Q: What does ωB97M-V//r²SCAN+rVV10 give for the reaction NH2* + ethanedithiol → C2H5S2* + NH3 (ethanedithiol = 1,2-ethanedithiol) on amorphous Si3N4 with 4.3 NH2 and 4.3 NH per nm² (1.16 nm² cell) (remark: r2SCAN+rVV10 missed its lab check on barriers; a higher saddle may lie on the way; its edge-sharing tetrahedra may be unusually reactive; one patch of a glass that a learned potential made; the saddle covers only part of the step; the slab has a lower form)?
A: The energy barrier with respect to the adsorbed state is 1.02 eV and the saddle-point energy relative to the isolated reactants is 0.20 eV.

Q: What does rev-vdW-DF2//r²SCAN+rVV10 give for the reaction H2 → H* + H* on bare TiSi2 (C54) (001) (1.57 nm² cell) (remark: r2SCAN+rVV10 missed its lab check on barriers; the slab has a lower form)?
A: The energy barrier with respect to the adsorbed state is 0.41 eV and the saddle-point energy relative to the isolated reactants is 0.02 eV.

Q: What does ωB97M-V//r²SCAN+rVV10 give for the reaction Mo(PhEt)2 → Mo(PhEt)* + PhEt (Mo(PhEt)2 = bis(ethylbenzene)molybdenum) on methylated amorphous SiO2 (a model of SiOCH), with 2.8 Si-CH3 and 1.4 OH per nm² (1.45 nm² cell) (remark: r2SCAN+rVV10 missed its lab check on barriers; a higher saddle may lie on the way; a lower path may exist; an approximate top, which may be no true saddle; one patch of a glass that a learned potential made; the saddle covers only part of the step; the saddle may be that of another motion; the slab may have a lower form)?
A: The energy barrier with respect to the adsorbed state is 2.38 eV and the saddle-point energy relative to the isolated reactants is 1.39 eV.

Task: estimate the r²SCAN+rVV10 result for the reaction SiH3CH3(g) → SiH2CH3* + H* (dissociative adsorption) at the two atoms of one dimer (bare Ge and bare Ge) on clean silicon (001) surface with a 2×1 reconstruction (2.36 nm² cell) (remark: this method missed its lab check on barriers).
Answer: activation energy with respect to the adsorbed reactant 0.55 eV, energy of the transition state above the separated reactants 0.03 eV and reverse reaction barrier 1.75 eV

Task: estimate the ωB97M-V//r²SCAN+rVV10 result for the reaction SiHCl3(g) + H* → SiHCl2* + HCl(g) (exchange with a surface group; the two bonds swap partners) at a surface Si atom at a step's edge on H/Si(001)-(2×1) with unrebonded SB-type steps (4.73 nm² cell) (remark: not checked against measurements).
Answer: activation energy with respect to the adsorbed reactant 2.65 eV, energy of the transition state above the separated reactants 2.25 eV, E_b,rev referenced to the adsorbed products 1.66 eV and energetic span δE, max(E_j − E_i) with state j after state i, desorption included 2.65 eV

Q: What does r²SCAN+rVV10 give for the reaction H2O(g) → OH* + H* (dissociative adsorption) at the two atoms of one dimer (bare Ge and bare Ge) on H-terminated Ge(001)-(2×1) except at the reaction site (2.56 nm² cell) (remark: this method missed its lab check on barriers)?
A: The activation energy with respect to the adsorbed reactant is 0.67 eV, the energy of the transition state above the separated reactants is 0.07 eV and the reverse reaction barrier is 1.49 eV.

Q: What does optB88-vdW//r²SCAN+rVV10 give for the reaction O-H* + Ti(NMe2)4 → O-Ti(NMe2)3* + HNMe2 (Ti(NMe2)4 = tetrakis(dimethylamido)titanium) on Cu2O(100) with 5.6 bridging OH per nm² (a model of copper's native oxide) (1.43 nm² cell) (remark: r2SCAN+rVV10 missed its lab check on barriers)?
A: The energy barrier with respect to the adsorbed state is 0.25 eV and the saddle-point energy relative to the isolated reactants is -0.94 eV.

Q: What does rev-vdW-DF2 on r²SCAN+rVV10 geometries give for the reaction Hf-O + H2O → Hf-OH + H-O of one molecule with one Hf-O bond in a-HfO2 (at the bond with the lowest transition state found) (remark: barely checked against measurements; a learned potential made the glass; probably about 0.2 eV too low, to judge by coupled cluster on molecules; the search is unsure in glasses with a metal; the molecule may have easier ways to react; the attacked bond doesn't fully break)?
A: The activation barrier ΔE‡ referenced to the molecule's most stable precursor state at the bond is 0.21 eV.

Q: What does rev-vdW-DF2//r²SCAN+rVV10 give for the reaction O-H* + SiMe3(NEt2) → O-SiMe3* + HNEt2 (SiMe3(NEt2) = (diethylamino)trimethylsilane) on amorphous Al2O3 with 7.2 OH per nm² (1.11 nm² cell) (remark: r2SCAN+rVV10 missed its lab check on barriers; one patch of a glass that a learned potential made; the slab has a lower form)?
A: The energy barrier with respect to the adsorbed state is 0.87 eV and the saddle-point energy relative to the isolated reactants is -0.13 eV.

Task: estimate the RPBE//r²SCAN+rVV10 result for the reaction aniline → C6H6N* + H* (by C-H scission, on the surface's metal atoms) on (110) face of molybdenum with a half monolayer of atomic oxygen adsorbed in threefold hollow positions (2×1 periodicity) (1.12 nm² cell) (remark: r2SCAN+rVV10 missed its lab check on barriers).
Answer: energy barrier with respect to the adsorbed state 1.23 eV and saddle-point energy relative to the isolated reactants 1.30 eV

Task: estimate the rev-vdW-DF2//r²SCAN+rVV10 result for the reaction 2 As (top layer) → As2(g) + a dimer vacancy (desorption of a group V dimer) at the two atoms of one dimer (bare As and bare As) on clean 2×1 Si(001) with all top-layer sites occupied by arsenic (2.36 nm² cell) (remark: not checked against measurements; for the first to leave a perfect terrace; its electronic state is in doubt; no saddle was found).
Answer: E_a 6.16 eV

Q: What does rev-vdW-DF2//r²SCAN+rVV10 give for the reaction Mo(C6H6)2 → C12H11Mo* + H* (by C-H scission, on the surface's metal atoms) at a full inhibitor layer of acetylacetone (enol) (bound by Hacac → C5H7O2* + ½ H2; 3.4 per nm²) on clean (100) surface of TiN (1.78 nm² cell) (remark: not checked against measurements; from a constrained structure, not a true saddle; its electronic state is in doubt)?
A: The energy barrier with respect to the adsorbed state is 5.41 eV.

Task: estimate the r²SCAN+rVV10 result for the etch step *ReF5 + *F → ReF6(g) (the Re is an adatom, and takes F from the terrace) on Re(0001) whose terrace holds 3.8 F atoms per nm² (1.05 nm² cell) (remark: not checked against measurements; a higher saddle may lie on the way).
Answer: E_a 1.39 eV

Q: What does RPBE//r²SCAN+rVV10 give for the reaction TiBr4 → TiBr3* + Br* on clean copper (111) surface (0.88 nm² cell) (remark: r2SCAN+rVV10 missed its lab check on barriers; a lower path may exist; a structure isn't fully relaxed)?
A: The energy barrier with respect to the adsorbed state is 0.10 eV and the saddle-point energy relative to the isolated reactants is 0.63 eV.